DFT results

Q: What does r2SCAN meta-GGA give for Sc on Ga's site next to interstitial N in wurtzite GaN [P63mc] (charge +2, Cs symmetry, local vibrational mode: the 2nd highest of 3, in a phonon gap)?
A: The KE(defect N)/KE(mode) is 0.47, the fraction of the mode's kinetic energy on one N atom 1.18 Å from the defect N atom is 0.40, the fractional contribution to the mode kinetic energy from a Ga neighbour 2.02 Å away from the N of the defect is 0.04 and the polar angle θ of the displacement relative to c (defect N) is 42 °.

Task: estimate the LAK on r2SCAN geometries result for a Ga atom (bonded to 4 O; 2.31 Å from the defect) at interstitial H (charge -1; as a hydroxyl; nearest metals Ga at 2.2 Å, Ga at 2.3 Å, In at 2.7 Å, Ga at 3.3 Å and Ga at 3.6 Å) in non-crystalline In-Ga oxide of metal composition In:Ga = 1:5 (remark: such values missed their lab check; a learned potential made the glass; the structure isn't a minimum in HSE06; it may ionize in a larger cell; metals trap two of the electrons, and in HSE06 such forms are almost never as stable as charge +1).
Answer: ⁷¹Ga quadrupole coupling C_Q (eQV_zz/h) -18.6 MHz

Q: What does r2SCAN+rVV10//rev-vdW-DF2 give for Si₂H₆(ads) → SiH₃SiH₂(ads) + H(ads) on Si-terminated IrSi(011), axes b < a < c, at an Cl precoverage of 8.9 nm⁻² (slab cell with a surface area of 1.57 nm²) (remark: the same calculation in rev-vdW-DF2 missed its lab check on clean surfaces' barriers)?
A: The activation energy from the adsorbed reactant is 0.65 eV, the reverse Ea relative to isolated adsorbed products is 2.73 eV and the apparent activation barrier, referenced to the gas-phase reactant is 0.35 eV.

Task: estimate the r2SCAN+rVV10 result for the band of the O-H stretch of weakly hydrogen-bonded OH bonded to Si (one mode per cell) at the reacting site before the step Al-O-H* + Hf(NMe2)4 → Al-O-Hf(NMe2)3* + HNMe2 (earlier: AlMe3 monomer binds at O-H and loses Me as CH4, then H2O replaces the grafted group's Me with OH, releasing CH4 (twice)) on (101) surface of α-cristobalite SiO₂ with 4.9 Q³ silanols/nm² (1.6 nm² per periodic cell).
Answer: mean length of the bonds involved in the stretch 0.964 angstrom, Cartesian force constant of the bonded pair projected onto the bond axis 48.9 eV/Å² and H···O H-bond distance 2.52 angstrom

Task: estimate the r2SCAN+rVV10 result for a gain peak (mostly the C-H stretch of CH bonded to two C and Rh) in the infrared difference spectrum (after less before, reacting groups only, field normal to the surface, 20 cm-1 line width) of the step RuCp2 → Ru(C5H5)* + C5H5* on adsorbate-free Rh(111) (1.0 nm² per periodic cell) (remark: not checked against measurements; the product may have lower forms).
Answer: infrared intensity per cell of a single line as high as the gain peak 1.9 km/mol

Task: estimate the RPBE on r2SCAN geometries result for the La_Ru defect in cubic RuSi [Pm3̄m] (element-rich limits at μi = μi(pure element) or where a vacancy formation energy reaches zero, other compounds neglected) (remark: not checked against measurements).
Answer: heat of solution of bulk lanthanum at the Ru-rich limit 4.77 eV and heat of solution of bulk lanthanum at the Si-rich limit 4.30 eV

Q: What does ωB97M-V/C-PCM//B3LYP-D4 give for the reaction of HBr with WO₂(OH)–OWO₂OH (model compound for WO₃) that cleaves the W–O linkage in aqueous solution (3 extra explicit H2O, [preassociated etchant] = 1 M, via initial coordination of the entering group to the metal) (remark: this method missed its lab check; includes the metal's uptake of water; the metal may hold too few waters; forms with a further bridge, which can be much lower, were left out)?
A: The relative Gibbs energy of the pre-reactive complex (25 °C, separated reactants as zero) is -27.7 kJ/mol, the first transition-state free energy referenced to the reactants at infinite separation (tungsten–bromine bond formation, 25 °C) is -54.0 kJ/mol, the Gibbs free energy at 25 °C of intermediate Int1 (after the metal binds a new ligand other than water, before bond cleavage) referenced to the infinitely separated reactants is -79.3 kJ/mol, the G_rel of the 2nd TS (2 H transfers, T = 25 °C, zero at isolated reactants) is -14.5 kJ/mol, the G_rel of intermediate 2 after coordination of a new non-water ligand to the metal and before bond cleavage (25 °C, reference: separated reactants) is -61.0 kJ/mol and the ΔG(separated reactants → W-O cleavage TS3) at 25 °C is -19.7 kJ/mol.

Q: What does r2SCAN meta-GGA give for the (Nb_Hf–Si_Hf) defect complex in monoclinic HfO₂ [P2₁/c] (μ_tot(q = +2) = 1 μB, μ_tot(q = +1) = 0 μB) (remark: the same atoms are lower as another defect; one charge would lose its carrier to a band; the host itself traps this carrier about as well; this method missed its lab check)?
A: The (2+/1+) level relative to the valence band maximum is -0.13 eV and the (2+/1+) level's depth below the conduction band minimum is 4.72 eV.